First-principles data

[HSE06-D3(BJ)//r2SCAN+rVV10] otherwise Cl-terminated Si(001)-(2×1), reaction Si(SiH3)4(g) → Si(SiH3)3* + SiH3* (dissociative adsorption) at the two atoms of one dimer (bare Si and bare Si), A_cell = 2.36 nm² (remark: its k-points omit Γ, so the gap may be too wide): calculated pre-reaction bandgap of the thin slab with surface states included = 1.56 eV, highest occupied level of the slab relative to the vacuum level before the reaction = -6.31 eV, vacuum-referenced LUMO level of the slab prior to the reaction = -4.75 eV, calculated electronic gap of the thin slab model with its surface states in the TS structure = 1.47 eV, calculated thin-slab Eg including surface states in the adsorbed-product state = 2.28 eV